DFT results

Compound, Symmetry, System, Functional, Remark, Result, expt.
VO2 (vanadium(IV) oxide), "C2/c, monoclinic", -, r²SCAN+U, -, density 4.57 g/cm³; energy above the convex hull of competing phases 90 meV/atom, VO2 (P21/c): density = 4.65 g/cm³
zirconium molybdenum nitride (Zr3MoN6), "Ibca, orthorhombic", -, DFT-r2SCAN, -, formation energy from the elements -1.32 eV per atom, -
In2Ge2S3, "P-3m1, trigonal", -, r²SCAN+rVV10, -, mean atomic volume 24.4 A^3/atom, -
ZrTi3CrMn3Fe4, "Pm, monoclinic", -, DFT-r2SCAN, -, compression modulus 105 GPa, -
Cm6NiSbAs, "P-6, hexagonal", -, DFT-r2SCAN, -, elastic shear modulus 31 GPa; E-modulus 79 GPa, -
intermetallic TiV8, "P-3m1, trigonal", -, DFT-PBEsol, -, formation energy from the elements 0.03 eV per atom, -
ScCr2Co, P4/nmm, -, DFT-r2SCAN, -, formation energy from the elements -0.04 eV per atom, -
hafnium titanium oxide (Hf2TiO5), "P1, triclinic", -, r²SCAN+U, -, net magnetic moment μ 0.25 μB per atom, -
ordered Sr0.375Ca0.625MnO3, "Pm, monoclinic", (10-1) face, DFT-r2SCAN, may be polar, E_surf 1.36 J/m^2, -
Mn5FeAl3B6, Amm2, -, DFT-r2SCAN, -, mean atomic volume 9.4 A^3/atom, -
palladium hafnium oxide (Pd2HfO6), "Pmn21, orthorhombic", -, DFT-r2SCAN, -, calculated min. direct gap 0.37 eV, -
intermetallic CsTi3Bi3, "Immm, orthorhombic", -, DFT-r2SCAN, -, density 5.87 g/cm³; energy above the convex hull of competing phases 159 meV/atom; cohesive energy per atom 3.28 eV per atom; total density of states (TDOS) at EF 0.47 per eV per atom, -
intermetallic Zr2Nb4Fe7, "R-3m, rhombohedral", "double counting: fixed, bands: pbesol, kelvin: 600", PBEsol+DMFT at 600 K with a fixed double counting, -, share of the density of states projected onto magnetic ions at the poorer gap edge in dynamical mean-field theory (0 if there is no gap or a wide band sets it) 0.00 %, -
Cs3Sb2Br9 (caesium antimony bromide), "P-3m1, trigonal", "gap: G0W0, wavelength: 589, thickness: 500", "r²SCAN+rVV10 with independent particles and G0W0's gap, at long wavelengths", -, long-wavelength refractive index (IPA) 2.07; IPA birefringence Δn(0) in the static limit 0.007, -
AuCrSnTe5, Pm, -, r²SCAN+rVV10, -, formation energy from the elements -0.22 eV per atom, -
Zr4Sb2O13, "P1, triclinic", -, DFT-r2SCAN, -, compression modulus 154 GPa, -
intermetallic La2CuIn3, "P6/mmm, hexagonal", -, DFT-r2SCAN, -, density 7.08 g/cm³; energy above the convex hull of competing phases 26 meV/atom; cohesive energy per atom 3.71 eV per atom; total density of states (TDOS) at EF 0.75 per eV per atom, -
calcium cobalt palladium silicide (Ca2CoPd2Si), "C2/m, monoclinic", "(100) face, ISPIN = 1", DFT-PBEsol, -, workfunction 3.45 eV, -
chalcopyrite cadmium silicon diarsenide, "I-42d, tetragonal", "light: sun, lifetime: 1, gap: HSE06, bands: semilocal", AMSET (on r²SCAN's bands), -, μe in the photovoltaic cell 2466.5 cm²/Vs; hole mobility in the cell 379.2 cm²/Vs, -
Ba2Fe3O6(O2), C2, (111) surface, r²SCAN+U, perhaps lowered by a distortion, E_surf 0.74 J/m^2, -
Fr3RaPt2PbSb3, "Pm, monoclinic", (100) face, r²SCAN+rVV10, -, E_surf 0.27 J/m^2, -
barium molybdenum antimonide (BaMo4Sb12), "Im-3, cubic", -, DFT-r2SCAN, -, elastic shear modulus 39 GPa; E-modulus 100 GPa, -
barium hafnium iridium oxide (Ba2HfIrO6), "R-3m, rhombohedral", -, DFT-r2SCAN, the magnetic order is undecided, net magnetic moment μ 0.03 μB per atom, -
cobalt thorium chloride (CoThCl6), "Pnna, orthorhombic", -, HSE06+D3, -, max. atomic moment 2.61 Bohr magnetons; saturation magnetization 0.00 T; energy of the lowest non-ferromagnetic order relative to the ferromagnetic state -2 meV per magnetic atom, -
niobium silicide (NbSi), "Cmcm, orthorhombic", (111) face, DFT-r2SCAN, -, workfunction 4.45 eV, -
AlPO4 (aluminium orthophosphate), "P-4n2, tetragonal", -, derived from the RPA on the volume (on r²SCAN's orbitals), -, ρ_RPA 2.06 g/cm³, "AlPO4 (berlinite (α-quartz type), P3121): density = 2.618 g/cm³ (298 K, X-ray diffraction)"
FeTe2 (iron ditelluride), "Pnma, orthorhombic", "(301) face, ISPIN = 1", r²SCAN+rVV10, -, E_surf 0.99 J/m^2, -
Bi4O2(SO4)S3, "Cm, monoclinic", -, r²SCAN+rVV10, -, mean atomic volume 18.8 A^3/atom, -
zinc hafnium oxide (ZnHfO3), "R3c, rhombohedral", -, DFT-r2SCAN, -, formation energy from the elements -2.87 eV per atom, -
potassium zinc telluride (K2ZnTe2), "Ibam, orthorhombic", -, r²SCAN+rVV10, -, elastic shear modulus 9 GPa; E-modulus 24 GPa, -
beryllium aluminum tin nitride (BeAl2Sn2N4), "Pmc21, orthorhombic", -, r²SCAN+rVV10, -, mean atomic volume 12.5 A^3/atom, -
platinum iridium bromide (PtIrBr7), "Fddd, orthorhombic", -, r²SCAN+rVV10, -, calculated min. direct gap 1.15 eV, -